| compound | symmetry | system | functional | remark | calculated band gap [eV] |
|---|---|---|---|---|---|
| GaAlSb$_2$ | No. 160 | biaxially strained by +1.5% in the (0001) plane, cell otherwise fixed | PBE+D3 | doubtful: the gap is so narrow that the bands may be crossed or inverted | 0.04 |